Simulation summary

PBE0-D3(BJ)//ωB97X-D3(BJ) gives the gas-phase reaction Al(CH3CH(CH3)O)(CH3)2 + SiF(OH)(OSiH3)2 → Al(OSiF(OSiH3)2)(CH3CH(CH3)O)(CH3) + CH4 (second reactant: a molecular model of a silanol beside a fluoride; surface modeled: silica) (remark: not checked against measurements; the new group bends back onto the metal, which a surface may not allow) a reaction enthalpy ΔH$_r$ (298 K) of -176.2 kJ mol⁻¹.
r2SCAN+SOC + Boltzmann transport with a constant mean free path gives CaCu5-type YCu5 (P6/mmm) (r2SCAN structure) (remark: the same calculation in r2SCAN missed its lab check; so anisotropic that a polycrystal's value can lie far from the mean) an ordinary Hall coefficient R$_0$ at 295 K in a weak field parallel to a (negative for electron-like carriers) of -0.814 ×10⁻¹⁰ m³/C, an initial slope dρ_H/dB of the ordinary Hall resistivity at 295 K for B ∥ c (negative if electron-like) of -3.43 ×10⁻¹⁰ m³/C and an ordinary ⟨R$_H$⟩ (295 K, B → 0, orientation average) of -1.69 ×10⁻¹⁰ m³/C.
DFT-r2SCAN predicts that P42/nmc Hf$_{0.5}$Zr$_{0.5}$O$_2$ containing 3.12 cation% Al, 3.12 cation% Ga and compensating vacancies on 1.56% of O sites (cell and ions relaxed to zero stress, single Hf$_{15}$Zr$_{15}$AlGaO$_{63}$ SQS cell) (remark: not checked against measurements; the tetragonal cell is distorted, and is tetragonal only on average; the cell is held, and may deform if free) has a mean electronic dielectric constant of 4.80.
DFT-PBEsol gives wurtzite-structure GaN containing 8.33 at.% zinc and 8.33 at.% zirconium relative to total cations ((0001) film, equibiaxial strain -2%, one SQS realization, cell contents Ga$_{40}$Zn$_4$Zr$_4$N$_{48}$) (remark: not checked against measurements) a k_t² of 1.6 %.
HSE06 on r2SCAN geometries predicts that an In atom (bonded to 6 O; 3.33 Å from the defect) at an O vacancy holding one H (charge -1; as H on metal; the missing O was bonded to 1 In, 1 Ga and 1 Zn; nearest metals Ga at 2.0 Å, In at 2.1 Å, Zn at 2.4 Å, In at 3.2 Å and Zn at 3.5 Å) in amorphous In-Ga-Zn oxide (In:Ga:Zn = 1:1:4) (remark: such values missed their lab check, which had only other elements; a learned potential made the glass; it may ionize in a larger cell; metals trap two of the electrons, and in HSE06 such forms are almost never as stable as charge +1) has a ¹¹⁵In quadrupole coupling C_Q (eQV_zz/h) of -251 MHz.
DFT-r2SCAN predicts that an O atom (bonded to 1 In and 3 Zn; 3.30 Å from the defect) at an O vacancy holding two H (charge 0; as two H on metals; the missing O was bonded to 1 In and 2 Zn; nearest metals Zn at 2.2 Å, In at 2.2 Å, Zn at 2.4 Å, In at 2.9 Å and Zn at 3.2 Å) in amorphous In-Ga-Zn oxide (In:Ga:Zn = 2:1:3) (remark: not checked against measurements; a learned potential made the glass; with the core hole its sign may differ) has an initial-state oxygen 1s core-electron binding energy minus its mean value in the film without defects of -0.49 eV and a ΔE$_B$(O 1s, initial state) with respect to the same site in the defect-free cell of 0.28 eV.
CCSD(T)//ωB97X-D3(BJ) gives MnCl → Mn + Cl (gas phase) (remark: not checked against measurements) a bond dissociation energy at 0 K of 3.46 eV.
r2SCAN on r2SCAN+rVV10 geometries predicts that a freestanding (001)-oriented monoclinic Hf$_{0.5}$Zr$_{0.5}$O$_2$ (P21/c) thin film with a thickness of 6 cation layers (alternating Hf and Zr planes, 1 HCl adsorbed per 27 Å² cell on each surface) (remark: not checked against measurements) has a surface energy (mean of both faces, relative to the crystal and free HCl at 0 K) of 0.47 J m⁻², an E − E$_{ref}$ (ref.: bulk monoclinic P21/c with isolated HCl at 0 K) of 131.6 meV per cation, an E$_{rel}$ of the parent crystal (reference: bulk monoclinic P21/c) of 0.3 meV per cation and an integral adsorption energy per HCl, starting from the uncovered film (negative for exothermic uptake) of -1.985 eV.
HSE06 ΔSCF on r2SCAN+rVV10 geometries gives an N atom (in H7HfIN3Si; bonded to H, Si and Hf) of the adsorbed product of the step Hf-N-H* + SiH2I2 → Hf-N-SiH2I* + HI (earlier: HfCl4 binds at N-H and loses Cl as HCl, then NH3 replaces the grafted group's Cl with NH2, releasing HCl (three times)) on β-Si3N4(0001) with 6.0 NH2 and 6.0 NH per nm² (coverage 0.67 per nm²) (remark: its lab check passed, but had no case like this; the product may have lower forms) a N 1s core-electron binding energy (CEBE) from the adsorbate-free substrate's vacuum level on a scale anchored to one measured line of 400.91 eV and a ΔBE(N 1s) vs. the substrate peak of 0.47 eV.
r2SCAN+rVV10 predicts that polar o-ZrO$_2$ co-doped on the cation sublattice with La (6.25%) and Nb (6.25%) (coherently strained (001) film, 0% biaxial, disorder represented by one Zr$_{28}$La$_2$Nb$_2$O$_{64}$ quasirandom cell, single ferroelectric domain, 1-axis long, 3-axis parallel to the fluorite-referenced polarization) (remark: not checked against measurements) has an elastic tensor component C$_{44}$ of 81 GPa, an elastic tensor component C$_{55}$ of 78 GPa and an elastic tensor component C$_{66}$ of 114 GPa.
rev-vdW-DF2 gives the band of the Si-Cl stretch of Cl bonded to Si (mixed with the motion of the slab's own bonds; one mode per cell) at the reacting site after the step SiH3Cl(g) → SiH3* + Cl* (at two bonded surface atoms (bare Si and bare Si)) on otherwise hydrogen-covered silicon (110) face (1.3 nm² surface cell) (remark: the product may have lower forms) a harmonic frequency of 481 cm^-1.
B2GP-PLYP-D3(BJ)//ωB97X-D3(BJ) predicts that the gas-phase dissociative ionization e⁻ + tBuBr → CH3CBrCH3⁺ + CH3 + 2 e⁻ (parent molecule: tert-butyl bromide) (remark: this method's mean absolute error is over its lab check's limit) has a thermodynamic energy threshold E$_{thr}$ at 0 K of 10.79 eV.
r2SCAN+rVV10 gives a slab model of the tetragonal HfO$_2$ (100) surface (P42/nmc, free-standing, 8 cation layers) (1 O removed from each face of the 37 Å² slab cell with 2 F added for each one, indexed using cell edges of 3.6, 3.6 and 5.2 Å) (remark: not checked against measurements; it may have no barrier to the lower form; rough, as the bare film leaves this phase; only metastable) an oxygen-to-fluorine substitution energy of the bare film per O replaced by 2 F (reactant HF, byproduct H$_2$O, negative if favorable) of -2.343 eV.
scalar-relativistic Hartree-Fock gives an isolated pair of neutral O and La atoms (lowest electronic state found, spin-unrestricted) (remark: the basis may hold a barely bound electron too tightly; unlike r2SCAN's) a net number of unpaired electrons at 0.35 Å of 3.
transition-state theory on rev-vdW-DF2//r2SCAN+rVV10 predicts that the reaction SiH3(NiPr2) → C6H16NSi* + H* (by C-H scission; SiH3(NiPr2) = (diisopropylamino)silane) on Cu(111) (clean surface) (supercell area 0.88 nm², p$_{gas}$ = 10 Pa) (remark: this method missed its lab check on sticking probabilities; assumes that the H is carried off; with estimated vibrations) has a log10 of the net rate per site in s⁻¹ at 150 °C, ignoring competing reactions of -4.4, a log10 of the net rate per site in s⁻¹ at 250 °C, ignoring competing reactions of -3.8, a log10 of the net rate per site in s⁻¹ at 350 °C, ignoring competing reactions of -3.4 and a log10 of the net rate per site in s⁻¹ at 450 °C, ignoring competing reactions of -3.0.
DFT-r2SCAN gives interstitial Pt in wurtzite GaN (P63mc) (net spin 1 μB at charge +1 and 0 μB at charge 0) a ΔQ (+1/0) of 1.46 amu^½ Å and a max. atomic displacement, +1/0 of 0.11 angstrom.
HSE06 (relaxed in HSE06) gives the F_O defect in amorphous InGaZnO$_4$ (at an O site originally bonded to Ga at 1.92 Å, Zn at 2.00 Å, Ga at 2.11 Å, In at 2.25 Å) (remark: a learned potential made the glass; not checked against measurements; one site in one model) an O vacancy filling energy relative to ½F$_2$ (q = 0 empty, q = +1 filled, E$_F$ at the CBM, negative if exothermic) of -5.04 eV and an O vacancy filling energy relative to ½F$_2$ (q = +2 empty, q = +1 filled, E$_F$ at the CBM, negative if exothermic) of -4.73 eV.
r2SCAN with HSE06 band edges gives a hafnium-on-carbon substitution in 3C-silicon carbide a q$_{min}$ (lowest stable charge state) of 0.00 e.
LDA on r2SCAN+rVV10 geometries gives Zr dopant on the Ga sublattice at the (10$\bar{1}$0)-plane 180° domain wall in wurtzite GaN (IDB*-type inversion domain wall (zigzag), defect in the +1 charge state, areal defect density 1/99 Å⁻², flat-wall migration) (remark: not checked against measurements; uncorrected for its images' field, which can attract the wall) an easier-direction activation barrier for a domain-wall step across the defect of 2.981 eV, an E$_b$ (wall step through the defect, harder direction) of 3.004 eV, an overall migration barrier of the domain wall past the defect in the easier direction of 3.554 eV and a highest overall energy barrier for domain-wall motion past the defect in the harder direction of 3.594 eV.
PBEsol on r2SCAN+rVV10 geometries gives a freestanding (100)-oriented ZrO$_2$ thin film 6 cation layers thick, cut from the ferroelectric orthorhombic Pca2_1 phase (c as the polar axis, uptake of 3 H$_2$O per surface in a 26 Å² cell) (remark: not checked against measurements) an E − E$_{ref}$ (ref.: bulk monoclinic P21/c with isolated H$_2$O at 0 K) of -94.6 meV per cation and an E$_{rel}$ of the parent crystal (reference: bulk monoclinic P21/c) of 52.3 meV per cation.
DFT-PBEsol predicts that polar o-HfO$_2$ co-doped on the cation sublattice with Sc (3.12%) and Nb (3.12%) (cell and ions relaxed to zero stress, single Hf$_{30}$ScNbO$_{64}$ SQS cell) has a mean static relative permittivity at constant strain of 22.9, an ε$_{aa}$(0) at fixed strain, a being the long axis of 20.5, a low-frequency dielectric constant along [010], clamped cell of 25.3 and a static dielectric tensor component ε$_{33}$ at fixed strain, with 3 along the polar axis c of 22.9.
DFT-PBEsol predicts that fcc calcium (remark: not checked against measurements) has a Fermi surface area (both spin channels included) of 24.3 Å⁻², a mean Fermi velocity v$_F$ of 4.21 ×10⁵ m/s and a DOS at E$_F$ of 1.62 states/(eV atom).
r2SCAN-D4/SMD//B3LYP-D4 gives the aqueous Si etch reaction in which HF aided by acetic acid cleaves the Si-Si bond of the model cluster Si(SiH$_3$)F$_2$-SiH$_3$ (associative route in 1 M pre-associated etchant with 3 extra explicit solvent waters) (remark: this method missed its lab check; no saddle was found, so a constrained structure stands in for it) a Gibbs free energy of TS2 (Si–Si bond cleavage) relative to the separated reactants at 25 °C of 69.9 kJ mol⁻¹.
DFT-r2SCAN gives a Si dangling bond (backed by three N) with added OH near the interface of Si3N4 on the polar faces of GaN (1.0 Å into the amorphous Si3N4 from interface 2, the N face, (000-1), of GaN against Si3N4) (remark: one site in one model; shallow levels aren't counted; a lower structure may be missing) a charge state with the lowest formation energy at every Fermi level in the GaN gap of 0.00 e.
rev-vdW-DF2 predicts that the reaction H$_2$* + Cl* → HCl* + H* on Si-terminated tetragonal MoSi$_2$(112) has a hydrogen–hydrogen distance in the transition structure (bond being broken) of 1.01 angstrom, a H-Cl bond length in the transition state (forming bond) of 1.59 angstrom, a magnitude of the imaginary frequency at the transition state in the rigid-slab approximation of 601 cm^-1, a Bader charge on the adsorbate in the transition state (net) of -0.62 e and a zero-point energy correction to the forward activation energy of 0.00 eV.
B2GP-PLYP-D3(BJ)//ωB97X-D3(BJ) gives the gas-phase ion-pair formation e⁻ + SbOCl2 → SbCl2⁺ + O⁻ + e⁻ (remark: not checked against measurements) a thermodynamic energy threshold E$_{thr}$ at 0 K of 9.75 eV.
ωB97M-V/C-PCM//B3LYP-D4 with no outer waters predicts that the aqueous equilibrium [La(H2O)9]³⁺ + Cl⁻ ⇌ [LaCl(H2O)7]²⁺ + 2 H2O (remark: the same calculation in ωB97M-V/SMD missed its lab check) has a base-10 logarithm of the binding constant K at 25 °C of 3.4.
DFT-PBEsol predicts that Mo at the [1$\bar{2}$10](10$\bar{1}$2) STGB in hcp Ru (tilt axis [1$\bar{2}$10], boundary plane (10$\bar{1}$2)) (one solute per 0.69 nm² of boundary area) (remark: the same calculation in r2SCAN missed its lab check) has an energy change on moving the solute from a substitutional site in bulk Ru to the most stable segregation site of -0.28 eV.
r2SCAN+rVV10//rev-vdW-DF2 predicts that an adlayer of atomic O on Si-terminated IrSi(011) (axes b < a < c) (supercell area of 1.57 nm²) (remark: not checked against measurements; lies above a mixture of thinner and denser layers in rev-vdW-DF2) has an E$_f$ per adsorbate at 2.5 nm⁻² (average, referenced to O$_2$(g)) of -2.40 eV.
HSE06-D3(BJ)//r2SCAN+rVV10 gives the reaction Mg(hfac)* + F* + Hhfac(g) → Mg(hfac)2* + HF(g) at a top Mg atom (originally bonded to 5 F) on MgF2(110) (1.58 nm² cell) (remark: not checked against measurements; a state may be metastable) a reaction energy of ligand uptake of 0.62 eV.
r2SCAN+rVV10 predicts that t-phase HfO$_2$ (space group P42/nmc) with 3.12 cation% La and 3.12 cation% Ta (cell and ions relaxed to zero stress, single Hf$_{30}$LaTaO$_{64}$ SQS cell) (remark: the tetragonal cell is distorted, and is tetragonal only on average) has a theoretical density of 10.385 g/cm^3 and an effective frequency of the polar phonons of 198 cm^-1.
RPBE//rev-vdW-DF2 predicts that Mo((CH3)3CN)2(CH3NCH2)(N(CH3)2) adsorbed on Mo(111) (remark: the same calculation in rev-vdW-DF2 missed its lab check) has a formation energy ΔE$_f$ with respect to solid molybdenum and gaseous CH$_4$, NH$_3$ and H$_2$ of 12.40 eV.